First-principles data

Calculations on one impact of a neutral 5 eV Cl atom on bare Cu(111) (incident along the normal, on a line that passes 0.71 Å from Cu at the top and 1.90 Å from Cu at the top, slab at 0 K) with r2SCAN molecular dynamics (remark: one trajectory, not a mean) yield a largest depth attained by Cl along the inward normal from the uppermost host atom (negative above it) of -1.27 Å and a distance of closest approach between the projectile and any Cu atom of 1.60 Å.